DFT results

PtPdGe2 (space group Pmn21), +1.5% biaxial strain in the (001) plane by HSE06 -> volume per atom 16.4 Å³/atom
Zr2CrMnCo2 (space group Cmcm), +1.5% biaxial strain in the (100) plane by SevenNet-l3i5 (machine-learned potential) -> volume per atom 14.5 Å³/atom
monoclinic FeCd<sub>2</sub>SeTe<sub>2</sub> (space group C2/m), lattice parameters set to FeGe<sub>2</sub>SeTe<sub>2</sub> values by GGA-PBEsol (remark: doubtful: the cell's symmetry or starting geometry may have kept it from a lower structure) -> average DOS within approximately ±0.4 eV of the Fermi level 0.784 states/eV per atom, maximum local spin moment 2.656 Bohr magnetons
orthorhombic PbSiGe<sub>2</sub> (space group Pmm2) by HSE06 -> ΔH<sub>f</sub> 0.24 eV per atom
Ru2CoAl4 (space group R-3m) by MACE-MPA-0 (machine-learned potential) (remark: without LO-TO splitting) -> highest Γ-point phonon frequency 334 cm^-1
UPd2Si2 (space group I4/mmm), +1.2% biaxial strain in the (001) plane by LDA (remark: doubtful: the result may have an error that comes from the set-up or the analysis) -> maximum local spin moment 1.782 Bohr magnetons; vs observed: unstrained UPd2Si2 (ThCr2Si2 type, I4/mmm): ordered moment = 2 μB (for U)
trigonal BaOsSbO<sub>6</sub> (space group P312) by MS-B86bl -> maximum local spin moment 2.061 Bohr magnetons, median ħω of optical transitions 7.118 eV
tetragonal NaAgZnSnS<sub>4</sub> (space group I-4), (100)-plane biaxial strain: +2% by GGA-PBEsol -> total energy per atom referenced to zero strain 2.347 meV atom⁻¹, average in-plane stress (σ<sub>xx</sub> + σ<sub>yy</sub>)/2 (tensile > 0) 0.832 GPa
monoclinic C<sub>7</sub>H<sub>3</sub>F<sub>2</sub>P (space group P2<sub>1</sub>/m) by HSEsol -> computed band-gap energy 3.36 eV
La3Cu3Sb4 (space group I-43d), +1.5% biaxial strain in the (110) plane, other dimensions held by HSE06 -> computed E<sub>g</sub> (direct) 0.526 eV, median ħω of optical transitions 2.575 eV
Sc4Bi3S (space group Cmmm) by r²SCAN -> volume per atom 24.8 Å³/atom
orthorhombic Pt<sub>5</sub>Al<sub>6</sub> (space group Immm) by r2SCAN+rVV10 -> volume per atom 15.0 Å³/atom
trigonal Ga<sub>2</sub>Al<sub>2</sub>NP<sub>3</sub> (space group P3m1), uniaxial strain ε = +3% along [0001] by HSE06 -> cell length a 3.651 Å, cell parameter along the c axis 12.50 Å, D<sub>calc</sub> 3.457 g/cm³, average nearest-neighbor distance 2.207 Å, shortest P–neighbor distance in the first coordination shell 2.303 Å, longest P–X distance (X = first-shell neighbor) 2.415 Å
orthorhombic PtCuF<sub>4</sub> (space group Immm), +3% strain along [100], no Poisson relaxation by r²SCAN -> average nearest-neighbor distance 1.944 Å, shortest Pt–neighbor distance in the first coordination shell 1.978 Å, longest Pt–X distance (X = first-shell neighbor) 1.996 Å
NbCo4Pt (space group F-43m) by MACE-MPA-0 (machine-learned potential) -> bulk modulus B<sub>0</sub> 218 GPa
Ba2In6Cd (space group P-3m1) by GGA-PBEsol -> volume per atom 28.4 Å³/atom
NiAs-type ScTe, (10-10)-plane biaxial strain: -1.5% by LAK -> reflectance (589 nm) 15.63 %, refractive index at 589 nm 1.616, extinction coefficient k at 589 nm 0.905, refractive index at 193 nm 1.968, extinction coefficient k at 193 nm 2.431
Sr3TiPbO7 (space group I4mm) by GGA-PBEsol (remark: without LO-TO splitting) -> highest Γ-point phonon frequency 774 cm^-1
cubic CdRhTe (space group F-43m) by r²SCAN -> bulk modulus B<sub>0</sub> 102 GPa
tetragonal Ba<sub>2</sub>TiPbO<sub>6</sub> (space group P4/mmm) by HSE06 -> computed E<sub>g</sub> (direct) 1.414 eV
tetragonal Sc<sub>2</sub>Ag<sub>2</sub>Cu<sub>2</sub>InSn (space group P-4m2) by HSE06 -> bulk modulus B<sub>0</sub> 96 GPa
hexagonal VRu<sub>3</sub> (space group P6<sub>3</sub>/mmc), shear strain of +5.4% between the [0001] and [11-20] directions by HSE06 -> computed band-gap energy 0.00 eV
monoclinic Ba<sub>2</sub>SrPbTe<sub>4</sub> (space group P2/m) by WC -> computed band-gap energy 1.74 eV
tetragonal K<sub>2</sub>CN<sub>2</sub> (space group I4/mmm) by DD-r2SCANH -> computed band-gap energy 5.44 eV
tetragonal IrMn (space group P4/mmm), shear strain of +2.4% between the [110] and [001] directions by r²SCAN (remark: doubtful: the result may have an error that comes from the set-up or the analysis) -> maximum local spin moment 3.447 Bohr magnetons
Na2SiMoN4 (space group I-4), +1.5% biaxial strain in the (001) plane by vdW-DF-C09 -> computed E<sub>g</sub> (direct) 2.420 eV
rhombohedral CsNaInBi (space group R3m) by r²SCAN -> ΔH<sub>f</sub> -0.37 eV per atom
trigonal TiSb<sub>2</sub>O<sub>6</sub>F<sub>2</sub> (space group P-3m1) by AK13 -> computed band-gap energy 2.48 eV
hexagonal MgZn<sub>5</sub>Se<sub>6</sub> (space group P-62m) by GLLB-SC -> electron effective mass m* 0.13 mₑ
La3Fe2O3P2 (space group I4/mmm) by GGA-PBEsol -> volume per atom 14.7 Å³/atom
YSc4N5 (space group R-3m) by PET-OMat-S (machine-learned potential) -> volume per atom 12.2 Å³/atom
WMoAuAl5 (space group Pmm2) by PET-MAD-S 1.6 (machine-learned potential) (remark: without LO-TO splitting) -> highest Γ-point phonon frequency 407 cm^-1